Calculated properties

Co2Pt2Cu3 in C2/m, (100) surface, 10.2 Å film by HSE06 -> calculated bandgap 0.00 eV
Ru3Pt in P63/mmc by r²SCAN+SOC -> average DOS within approximately ±0.4 eV of the Fermi level 1.080 states/eV per atom
Y4Ni4Ga in C2/m by PBEsol -> average DOS within approximately ±0.4 eV of the Fermi level 0.835 states/eV per atom
Cr2O3 in Immm, (010) surface, 5.8 Å film by PBEsol (remark: not the ground state) -> total magnetic moment per atom 1.20 Bohr magnetons per atom